| formula | space group | system | theory | IP [eV] |
|---|---|---|---|---|
| GeTe2 (germanium ditelluride) | - | thin (001)-oriented layer, film thickness ~12 Å | vdW-DF2 | 5.25 |
| vacancy-ordered double perovskite rubidium hafnium chloride (111) surface | #225 | film 11.7 angstroms in thickness | r²SCAN+rVV10 | 7.20 |
| CaOBr | - | Cl replacing Br in a sheet, on 1 of 8 sublattice sites | SG4 | 7.15 |
| monoclinic Ba2HgAsSb (010) surface | #11 | film 9.4 angstroms in thickness | HLE16 | 4.40 |